Simulation summary

(dimethylamino)trimethylsilane adsorbed on aminated monoclinic HfO2(001) surface with 3.8 NH2 and 3.8 OH groups per nm² (all in bridging sites) (slab cell with a surface area of 1.06 nm²) was studied in transition-state theory on optB88-vdW//r2SCAN+rVV10 (remark: not checked against measurements; the slab has a lower form), where its Arrhenius activation energy of molecular desorption (250 °C) equals 0.70 eV, its log10 of the rate constant of molecular desorption in s⁻¹ (150 °C) equals 9.0, its log10 of the rate constant of molecular desorption in s⁻¹ (250 °C) equals 10.6, its log10 of the rate constant of molecular desorption in s⁻¹ (350 °C) equals 11.7 and its log10 of the rate constant of molecular desorption in s⁻¹ (450 °C) equals 12.5.
The Mo_Cu–S_Cu defect pair in cubic copper (space group Fm-3m, #225) (108-site supercell, 3.92 Å apart, on lattice sites 3.57 Å apart, sharing no host neighbours) was studied in RPBE on rescaled r2SCAN geometries (remark: the same calculation in r2SCAN missed its lab check on indium's pairs in Cu and Ag; the interaction reaches far, so further shells and periodic images may matter), where its binding energy (positive if they attract) equals -0.093 eV.
AlB2-type niobium diboride (crystal structure from r2SCAN) was studied in LAK + Boltzmann transport with a constant relaxation time (remark: the same calculation in r2SCAN missed its lab check on Hall coefficients for a constant mean free path), where its ordinary weak-field Hall coefficient at 295 K (negative if electron-like) (field along a) equals -1.29 ×10⁻¹⁰ m³/C, its ordinary weak-field Hall coefficient at 295 K (negative if electron-like) (field along c) equals -0.834 ×10⁻¹⁰ m³/C and its ordinary weak-field Hall coefficient at 295 K (negative if electron-like) (averaged over directions) equals -1.14 ×10⁻¹⁰ m³/C.
Within rev-vdW-DF2, SiF4* → SiF3* + F* on Si/Ti-terminated Ti5Si3(0001) (remark: the program warned about an electronic state; the barrier may be too low, as DFT didn't follow the whole path) is found to have a Si-F distance in the transition state (breaking bond) of 2.19 Å, a magnitude of the transition state's imaginary frequency (rigid slab) of 112 cm-1, a net Bader charge on the adsorbate in the transition state of -1.32 e and a zero-point correction to the forward barrier of -0.02 eV.
An O atom (neighbours Ga at 1.83 Å (which has 4 O), Zn at 2.02 Å (4 O), In at 2.22 Å (5 O), In at 2.41 Å (6 O); 3.08 Å from the defect) at an O vacancy (charge +2; the missing O was bonded to 2 In, 1 Ga and 1 Zn; nearest metals Zn at 2.1 Å, In at 2.5 Å, In at 2.5 Å, Ga at 2.7 Å and In at 3.5 Å) in amorphous mixed oxide of indium, gallium and zinc in the atomic proportions 3:1:1 was studied in HSE06 ΔSCF on r2SCAN geometries (remark: not checked against measurements; a learned potential made the glass; includes a lasting rearrangement of the glass; without the cell's charged background, about 0.2 eV higher per unit of positive charge), where its core-level O 1s binding-energy shift (relative to its element's mean in the defect-free film) equals 0.37 eV.
An Al atom (bonded to 3 O at 1.76 to 1.81 Å and 1 N at 1.87 Å; bonded to the added N; 3.1 Å into the amorphous Al2O3 from the electrode's outer plane) at interstitial N (1.3 Å outside the electrode's outer plane) in a stack of amorphous Al2O3 between Mo(110) electrodes with 6.2 more O per nm² was studied in PBEsol ΔSCF on r2SCAN geometries (remark: atoms' shifts narrowly missed their lab check; one small model of the interface; the stack has a lower, rebuilt form; includes a wider rearrangement of the stack; the oxide's binding energies are probably too high), where its core-level Al 2p binding energy (from the Fermi level, calibrated to one measured line) equals 74.34 eV.
Within ωB97M-V//PBE0-D3(BJ), the gas-phase reaction Ti(NHEt)(NMe2)3 → Ti(NMe2)3 + NHEt (remark: not checked against measurements; unsure, as CCSD(T) disagrees) is found to have a bond dissociation enthalpy at 298 K of 338.1 kJ/mol, a Gibbs energy of reaction at 298 K and 1 bar of 285 kJ/mol, a Gibbs energy of reaction at 500 K and 1 bar of 247 kJ/mol and a Gibbs energy of reaction at 700 K and 1 bar of 209 kJ/mol.
SiO* dissociation to O* and Si* on the Al-terminated θ-CuAl2(001) surface was studied in RPBE//rev-vdW-DF2 (remark: not checked against measurements), where its reaction energy (each species adsorbed separately) equals -1.27 eV.
gas-phase ScI2 fragmenting into ScI and atomic iodine was studied in PBE0-D3(BJ)//ωB97X-D3(BJ) (remark: not checked against measurements; a ground state's spin is unsure), where its bond dissociation energy at 0 K equals 3.62 eV.
Within r2SCAN+rVV10, an unsupported 6-cation-layer Hf0.5Zr0.5O2 (010) slab cleaved from the monoclinic P21/c phase (alternating Hf and Zr planes, 1 H2O adsorbed per 27 Å² cell on each surface) (remark: not checked against measurements) is found to have a surface stress along the cell's 5.11 Å edge (positive if tensile) of 0.26 N/m, a surface stress perpendicular to the cell's 5.11 Å edge (positive if tensile) of 1.43 N/m and a magnitude of the shear surface stress along the cell's 5.11 Å edge of 1.38 N/m.
Within HSE06, Sb on As's site in In3AlAs4 (space group P-43m) (an ordered alloy, with the pure elements as reservoirs) (remark: not checked against measurements) is found to have a formation energy with Fermi level in mid gap of 0.58 eV, a most stable charge with Fermi level in mid gap of 0.00 e and a formation energy with Fermi level at valence band top (charge 0) of 0.58 eV.
Within r2SCAN with HSE06 band edges, interstitial Si in B4C (space group Cm) (remark: a lower state may be missing; the guest may have taken a host atom's site) is found to have a zero phonon line (hole capture at charge -1) of 2.21 eV, a relaxation energy (hole capture at charge -1) of 0.38 eV and an emission width at 300 K (hole capture at charge -1) of 0.43 eV.
Within ωB97M-V/SMD//B3LYP-D4, the aqueous cleavage of the Si-N bond of Si(NHSiH3)3-NH2 (a cluster model of silicon nitride) by water (helped by F⁻) (3 further explicit waters, etchant at 1 mol/L, associative path) (remark: this method missed its lab check) is found to have an electronic energy of the reactant complex relative to the separated reactants of -45.1 kJ/mol, an electronic energy of the first transition state relative to the separated reactants (Si-O forms) of 30.7 kJ/mol, an electronic energy of the intermediate relative to the separated reactants (adduct) of -74.3 kJ/mol, an electronic energy of the second transition state relative to the separated reactants (Si-N breaks) of -67.2 kJ/mol and an electronic energy of the product complex relative to the separated reactants of -92.6 kJ/mol.
One Ar atom in low-density SiO2 glass was studied in r2SCAN+rVV10 (remark: not checked against measurements; the glass is a bond-switching model; in some cells the top is approximate, as no saddle converged), where its barrier to permeation (highest point of the easiest path through the glass, relative to the free gas, median over 5 cells) equals 0.01 eV, its barrier to permeation with zero-point energy (highest point of the easiest path through the glass, relative to the free gas, median over 5 cells) equals 0.02 eV, its barrier to diffusion (highest point of the easiest path through the glass, relative to the lowest site, median over 5 cells) equals 0.27 eV and its barrier to diffusion with zero-point energy (highest point of the easiest path through the glass, relative to the lowest site, median over 5 cells) equals 0.28 eV.
Within RPBE//r2SCAN+rVV10, the reaction Mg* + 2 Cl* + CF3COOH(g) → Mg vacancy + MgCl(CF3COO)(g) + HCl(g) at a top Mg atom (originally bonded to 5 Cl) on MgCl2(10-14) surface (A = 1.56 nm² per surface cell) (remark: r2SCAN+rVV10 missed its lab check on which materials etch) is found to have an overall reaction energy per atom removed of 1.84 eV.
Within scalar-relativistic r2SCAN, a pair of neutral He and Ta atoms in vacuum (lowest-lying state found, classical elastic scattering, repulsive part of the interaction, Ta initially at rest, vs. He lab kinetic energy) (remark: not checked against measurements) is found to have a nuclear stopping cross section (at 102 eV) of 7.48 eV Å², a nuclear stopping cross section (at 307 eV) of 11.6 eV Å², a nuclear stopping cross section (at 1022 eV) of 16.6 eV Å² and a nuclear stopping cross section (at 3066 eV) of 20.1 eV Å².
An In atom (bonded to 5 O at 2.08 to 2.25 Å) in amorphous InGaZnO4 generated with a cooling rate of 270 K/ps (melt-quench model no. 5, without defects) was studied in LAK on r2SCAN geometries (remark: such values missed their lab check, which had only other elements; a learned potential made the glass), where its quadrupole coupling C_Q of ¹¹⁵In equals 243 MHz.
Within PBEsol, a single Mo adatom on Mo(110) under 1.5% biaxial compressive strain (remark: not checked against measurements) is found to have a hopping diffusion barrier in the easiest direction of 0.592 eV.
the CF3C(O)CCOH adsorbate on Ir(211) was studied in detailed balance with unit sticking on r2SCAN+rVV10//rev-vdW-DF2 (remark: the same calculation in rev-vdW-DF2 missed its lab check on binding energies), where its log10 of the desorption rate constant in s⁻¹ (200 °C) equals -32.3, its log10 of the desorption rate constant in s⁻¹ (300 °C) equals -23.1 and its log10 of the desorption rate constant in s⁻¹ (400 °C) equals -16.8.
Within CCSD(T)//ωB97X-D3(BJ), the gas-phase dissociative electron attachment e⁻ + MgEt(NH2) → MgEt⁻ + NH2 (remark: not checked against measurements) is found to have a thermochemical threshold energy at 0 K of 2.69 eV.
Si on Al's site in zinc-blende AlAs (space group F-43m) (in the growth that favours it most, with chemical potentials relative to the elements of -0.16 eV for Si and -1.16 eV for Al) was studied in r2SCAN with HSE06 band edges (remark: not checked against measurements), where its formation energy with Fermi level at valence band top (charge +1) equals -0.73 eV, its formation energy with Fermi level at valence band top (charge -1) equals 3.61 eV and its formation energy with Fermi level in mid gap equals 0.32 eV.
Within rev-vdW-DF2//r2SCAN+rVV10, AlMe2Cl adsorbed on InP(100)-(2×2), ending in P dimers with one H each (adsorbed as the whole molecule, 0.72 per square nanometre) (remark: not checked against measurements; at best metastable, as a reacted form is lower in r2SCAN+rVV10) is found to have an adsorption energy (against half a free [AlMe2Cl]2 molecule) of -0.61 eV.
the gas-phase dissociative electron attachment e⁻ + PCl2(NHtBu) → PCl2⁻ + NHtBu was studied in ωB97M-V//ωB97X-D3(BJ) (remark: not checked against measurements), where its thermochemical threshold energy at 0 K equals 1.73 eV.
e + AlBr3(THF) → AlBr3⁻ + THF (dissociative attachment, gas phase) (thf: tetrahydrofuran) was studied in ωB97M-V//ωB97X-D3(BJ) (remark: not checked against measurements), where its thermochemical threshold energy at 0 K equals 0.14 eV.
Silicon-site nickel in orthorhombic titanium disilicide (space group Fddd, #70) (rich limits from the elemental reference phases or the onset of spontaneous vacancy formation, neglecting secondary compound phases) was studied in RPBE on r2SCAN geometries (remark: not checked against measurements), where its solution energy (Ti-rich, Ni from bulk Ni) equals 0.23 eV and its solution energy (Si-rich, Ni from bulk Ni) equals 1.00 eV.
A Zn atom (neighbours O at 1.91, 1.93 and 1.99 Å; H at 1.73 Å; nearest metal Zn at 2.94 Å; 1.73 Å from the defect) at an O vacancy holding one H (charge -1; as H on metal; the missing O was bonded to 3 In and 1 Zn; nearest metals Zn at 1.9 Å, In at 2.2 Å, In at 2.2 Å, In at 2.8 Å and Zn at 3.5 Å) in amorphous In-Ga-Zn oxide (In:Ga:Zn = 2:1:1) was studied in r2SCAN (remark: not checked against measurements; a learned potential made the glass; it may ionize in a larger cell; metals trap two of the electrons, and in HSE06 such forms are almost never as stable as charge +1; without the cell's charged background, about 0.2 eV higher per unit of positive charge; with the core hole its sign may differ), where its initial-state Zn 1s binding-energy shift (relative to its element's mean in the defect-free film) equals 0.65 eV and its initial-state Zn 1s binding-energy shift (relative to the same atom without the defect) equals 0.87 eV.
the dissociation of Ta(NH2)I4* into Ta(NH)I4* and H* on N-terminated ε-TaN(10-11) was studied in r2SCAN+rVV10//rev-vdW-DF2 (remark: this method puts whole depositions too far uphill), where its reaction energy (each species adsorbed separately) equals -1.04 eV.
Within ωB97M-V/SMD//B3LYP-D4, the reaction of GeH3-OH with H3PO4 in water that breaks the Ge-O bond (extra explicit waters: 3, etchant: 1 M, mechanism: associative) (remark: this method missed its lab check) is found to have a gas-phase electronic part of the Gibbs energy barrier at 25 °C of -21.3 kJ/mol, a continuum solvation part of the Gibbs energy barrier at 25 °C of 23.6 kJ/mol, a zero-point part of the Gibbs energy barrier at 25 °C of 1.9 kJ/mol, a thermal enthalpy part of the Gibbs energy barrier at 25 °C of -2.3 kJ/mol and an entropic (-TΔS) part of the Gibbs energy barrier at 25 °C of 52.3 kJ/mol.
wurtzite AlN doped with 25% Sc on the cation sites ((0001) film, in-plane biaxial strain -2%, a single quasi-random Al36Sc12N48 configuration) was studied in LDA (remark: not checked against measurements), where its static permittivity perpendicular to c (at fixed strain) equals 9.21 and its static permittivity along c (at fixed strain) equals 11.43.
Within CCSD(T)//ωB97X-D3(BJ), the gas-phase dissociation InHEt → InH + C2H5 (remark: not checked against measurements) is found to have a bond dissociation energy at 0 K of 0.88 eV.
the gas-phase ion-pair formation e⁻ + Si(SiH3)3 → Si(SiH3)2⁻ + SiH3⁺ + e⁻ was studied in r2SCAN-D4//ωB97X-D3(BJ) (remark: not checked against measurements), where its thermochemical threshold energy at 0 K equals 8.86 eV.
Within r2SCAN, hexagonal lutetium iridium boride (LuIr3B2) (space group P6/mmm, #191) (crystal structure from r2SCAN) is found to have a product ρλ of resistivity and mean free path (constant mean free path, along a) of 25.1 ×10⁻¹⁶ Ω m², a product ρλ of resistivity and mean free path (constant mean free path, along c) of 8.89 ×10⁻¹⁶ Ω m² and a product ρλ of resistivity and mean free path (constant mean free path, from the conductivity's mean over directions) of 15.6 ×10⁻¹⁶ Ω m².